DFT results

formula	functional	result
O migration along the O-Si⁴⁺-O path in a-SiO₂ (model A, site 40, Si-O-Si angles 128° and 128°)	DFT-HSE06	migration barrier 1.44 eV
As-on-Si defect in atomic layer 1 (site 1, next to 4 Si atoms) of the Si/amorphous Ti₀.₃₃Si₀.₆₇ junction, sample 3	HSE06 + spin-orbit coupling	segregation energy from the bulk -0.78 eV; shift of the electron barrier -0.360 eV
B for Ge in the film (site 1, with 5 Ti and 1 Ge as neighbours) at a contact of amorphous Ti0.50(Si,Ge)0.50 on Si0.5Ge0.5, sample 13	HSE06 + spin-orbit coupling	segregation energy from the bulk -0.25 eV; shift of the electron barrier 0.150 eV
substitutional P on Si site 1 (2 Ge and 2 Si neighbors) in layer 1 of the a-Ti₀.₃₃(Si,Ge)0.67/Si₀.₅Ge₀.₅ interface (sample 2)	HSE06 (VASP, unrelaxed, k points: 2, spin: True)	segregation energy from the bulk -0.99 eV; shift of the electron barrier -0.369 eV
interstitial In in the amorphous film of an a-Ti₀.₅₀Ge₀.₅₀/Ge contact (site 3, 2 Ti and 8 Ge neighbors, sample 2)	a tunnelling model on HSE06 + spin-orbit coupling	log10 of the contact resistivity in Ω cm² -8.94
Si hopping along Si⁰-Si²⁺-O at a Si(001)/SiO2 interface, model A (entry 7: Si-Si 2.40 Å, Si-O-Si 136°)	PET-MAD (a learned potential)	formation energy relative to the atom in crystalline Si 3.21 eV; migration barrier 0.66 eV
sample 23 of the Si₀.₅Ge₀.₅/amorphous Ti₀.₅₀(Si,Ge)0.50 junction with As in place of Si at site 1 of plane 3 (coordination shell: 4 Si)	r²SCAN (our DFT code, on VASP's structure)	segregation energy from the bulk -0.59 eV; shift of the electron barrier -0.640 eV
sample 3 of the Ge/amorphous Ti₀.₅₀Ge₀.₅₀ junction with Ge replaced by B at site 5 of the film (neighbour shell of 5 Ti and 3 Ge)	HSE06 (VASP, unrelaxed, k points: 2)	segregation energy from the bulk -0.26 eV; shift of the electron barrier 0.047 eV
O/Zr(0001) after exposure to 34.5 L of O₂ at 450 K	r²SCAN (VASP)	adsorption energy of the last O atoms -6.12 eV; mean O adsorption energy -6.21 eV
O/Rh(111) after exposure to 100 L of O₂ at 600 K	kinetic Monte Carlo on the mean of r²SCAN and BEEF-vdW	oxygen coverage 0.52 ML
oxygen on Ir(111)	r²SCAN (VASP, four layers)	O adsorption energy at 1/4 ML -1.69 eV; O adsorption energy from 1/4 to 1/2 ML -1.41 eV; O adsorption energy from 1/2 to 1 ML -0.41 eV; upright O vibration at 1/4 ML 501 cm⁻¹
O-decorated Σ9(114) GB of Cu (interstitial position 1)	PET-MAD (a learned potential, grain ang: 16, relaxed ang: 11)	segregation energy per defect -0.35 eV; boundary energy 0.46 J/m²; excess volume 0.370 Å
Σ = 5 (210) boundary in iridium containing phosphorus in interstitial void 1	PET-MAD (a learned potential)	segregation energy per defect -1.59 eV; boundary energy -0.14 J/m²; excess volume 0.827 Å
a Σ27(552) grain boundary in W, second form, with F for its roomy atom and H for its tight atom	r²SCAN (our DFT code, on a learned potential's structure, grain ang: 14, mesh ang: 32, relaxed ang: 10)	segregation energy per defect -0.7 eV
chemisorbed O on 1 ML of Al on Os-covered Ir(111)	BEEF-vdW (VASP, cutoff ev: 600, free layers: 3, k points: 12, layers: 6, spin orbit: False)	O adsorption energy at 1/4 ML -4.64 eV; upright O vibration at 1/4 ML 466 cm⁻¹
interstitial P in the amorphous film of an a-Ti₀.₅₀Si₀.₅₀/Si contact (site 2, 3 Ti and 5 Si neighbors, sample 23)	HSE06 + spin-orbit coupling	segregation energy from the bulk 0.52 eV; shift of the electron barrier 0.087 eV
Ge migration along O-Sn-O (Sn substituting for Si⁴⁺) at the Si(110)/SiO₂ interface under +2.0% strain (model D, around site 16, Si-O-Si angles 129° and 152°)	r²SCAN (VASP, relaxed, arrangements: 3)	formation energy relative to the atom in crystalline Si 1.16 eV
B hop via Si2+–O–Si4+ (Si(001)/SiO₂ interface, model B, crossing 20, θ(Si–O–Si) = 149°, q = +1)	r²SCAN (VASP, on a learned potential's structure)	migration barrier 0.8 eV
a Σ5(210) grain boundary in Ir with Si in hole 1	LDA (VASP, on a learned potential's structure, mesh ang: 32)	segregation energy per defect -1.51 eV; boundary energy 0.35 J/m²
Σ3(111) CSL boundary in Ir hosting oxygen in interstitial void no. 2	LDA (VASP, on a learned potential's structure)	segregation energy per defect -1.73 eV
P hopping along O-Si⁴⁺-O in amorphous SiO2, model A (around 79: Si-O-Si 137° and 138°)	r²SCAN (VASP, on a learned potential's structure)	migration barrier 1.95 eV
Sn-on-Si defect in atomic layer 3 (site 1, next to 4 Si atoms) of the Si/amorphous Mo₀.₃₃Si₀.₆₇ junction, sample 2	r²SCAN (our DFT code, on VASP's structure, spin orbit: False)	segregation energy from the bulk 0.08 eV; shift of the electron barrier -0.015 eV
Σ11(113) GB in Co with substitutional P at the compressed site	LDA (VASP, mesh ang: 32)	segregation energy per defect 0.0300 eV
wide sample 10 of the Si/amorphous Ti₀.₅₀Si₀.₅₀ junction with Si replaced by Se at site 8 of the film (coordination shell of 5 Ti and 4 Si)	DFT-r2SCAN	volume added by the dopant 2.43 Å³; energy left once the dopant is taken out 0.00018 eV; volume change left once the dopant is taken out, in size 0.075 Å³
Cu Σ9(114) GB with S substituted at the compressed site	DFT-r2SCAN	segregation energy per defect -0.0700 eV; excess volume 0.883 Å
monolayer Rh/Ir(111) surface with oxygen adsorbed from 300 L of O₂ at 210 K	kinetic Monte Carlo on r²SCAN (VASP)	oxygen coverage 0.49 ML
Σ3(111) GB in Mo with C segregated to the small-volume substitutional site	r²SCAN (CP2K, on a learned potential's structure, f shell: True, mesh ang: 28, transmission mesh ang: 130)	specific resistance 1.160 fΩ m²
oxygen on a monolayer of Ni on Cu(111) at +3% strain	BEEF-vdW (Quantum ESPRESSO)	O adsorption energy from 1/2 to 1 ML -0.45 eV
H₃C-SiH₃ bond activation by insertion of SiH(NH₂)	MP2 (Psi4, basis: jun-cc-pV(Q+d)Z)	reaction energy -156.91 kJ/mol
oxygen on a monolayer of Al on Ir(111) at +4% strain	r²SCAN (VASP, cutoff ev: 600, free layers: 3, k points: 12, layers: 6, spin orbit: False)	O adsorption energy at 1/4 ML -5.09 eV; upright O vibration at 1/4 ML 476 cm⁻¹
Σ13(510) molybdenum grain boundary with sulfur replacing the host atom at the large-volume site	DFT-r2SCAN	segregation energy per defect -1.01 eV; boundary energy 1.31 J/m²; excess volume 1.09 Å
substitutional Ga on Si site 2 (2 Ge and 2 Si neighbors) in layer 2 of the a-Ni₀.₅₀(Si,Ge)0.50/Si₀.₅Ge₀.₅ interface (sample 1)	r²SCAN (our DFT code, on VASP's structure)	segregation energy from the bulk -0.31 eV; shift of the electron barrier 0.282 eV